Calculations on a substitutional In impurity at the Al site (In_{Al}) (site 1 of 5) in ScAl₅N₆ (scandium aluminum nitride) (P3m1) (substituted fraction x = 1/20) with HSE06 yield an a of 3.182 Å, a cell length c of 15.31 Å, an average nearest-neighbor distance at the 4-coordinate dopant site of 2.100 Å and a per-atom volume change ΔV/V0 of 1.742 %.
With rVV10, we obtain for BaSr₅S₃I₆ (Cm) a directional harmonic mean hole mass ⟨1/mh*⟩⁻¹ of 0.675 m₀ and a mixing energy relative to Sr₂SI₂ and Ba₂SI₂ in the R-3m structure of 3.548 meV/atom.